First-principles data

| compound | space group | case | method | remark | result |
|---|---|---|---|---|---|
| Ru4La4Si3Ge | I4mm | - | rev-vdW-DF2 | - | DOS within ~0.4 eV of EF 0.684 states/eV per atom |
| Al2InScN4 | C2/m | - | DFT-r2SCAN | - | electron effective mass m* 0.61 m0 |
| In2AlCo4Ge | Pmmm | +1.5% isotropic strain within the (001) plane | r²SCAN+rVV10 | - | DOS within ~0.2 eV of EF 0.424 states/eV per atom; spin polarisation of the electronic states near the Fermi level -1.01 %; largest on-site spin moment 0.935 Bohr magnetons; elastic strain energy 5.370 meV per atom; mean in-plane normal stress in the tension-positive convention 4.047 GPa |
| Sn2ZnSSe2 | P3m1 | - | DFT-HSE06 | - | calculated minimum direct band gap 1.106 eV |
| Co2CdP2 | I4/mmm | (100) in-plane biaxial strain of +1.5%, no out-of-plane cell relaxation | DFT-PBEsol | - | DOS within ~0.2 eV of EF 0.645 states/eV per atom; elastic strain energy 6.952 meV per atom; mean in-plane normal stress in the tension-positive convention 5.362 GPa |
| Ti2In | Cmcm | -2.25% biaxial strain in the (001) plane | DFT (LDA) | - | DOS within ~0.2 eV of EF 1.026 states/eV per atom |
| Y2CoPtC | P4/mmm | - | DFT-r2SCAN | - | density ρ 8.422 g/cm^3; average nearest-neighbor distance ⟨dNN⟩ 2.314 angstrom; lattice parameter a 4.957 angstrom; cell parameter along the c axis 3.562 angstrom; Pt-site bond length averaged over the 8 nearest neighbours 3.052 angstrom |
| InHg2CuSe4 | I-4 | -0.5% isotropic strain within the (001) plane | DFT-HSE06 | - | atomic volume 26.9 Å3/atom |
| In3Nb2HfTi6 | Cmmm | -1.2% isotropic strain within the (001) plane | DFT-r2SCAN | - | DOS within ~0.4 eV of EF 1.065 states/eV per atom; elastic strain energy 2.271 meV per atom; mean in-plane normal stress in the tension-positive convention -1.752 GPa |
| AuPtTi | P4/nmm | - | DFT-HSE06 | - | E_f -0.83 eV per atom |
| ZnMgTlBO3Br2 | R3 | - | vdW-DF-cx | - | electron effective mass m* 0.56 m0 |
| PbZn4Se5 | Imm2 | - | DFT-r2SCAN | doubtful | mh* (harmonic average over directions) 0.780 m0 |
| Zn4BeS3Te2 | R3m | - | r²SCAN+D3(BJ)-ATM | - | electron effective mass m* 0.20 m0 |
| TiCdLiNaO4 | I-4 | +1.5% isotropic strain within the (001) plane | DFT-PBEsol | - | min. optical phonon freq. at Γ (imag. as negative) 133.1 1/cm; direction-averaged optical dielectric constant 3.648; n∞ (orientational average) 1.910; signed birefringence (nε − nω) 0.050 |
| InGa2AlP4 | Pm | - | DFT-r2SCAN | - | calculated energy band gap 1.60 eV |
| InSc2N3 | I4/mmm | +2.25% isotropic strain within the (001) plane | DFT-r2SCAN | - | calculated minimum direct band gap 1.008 eV |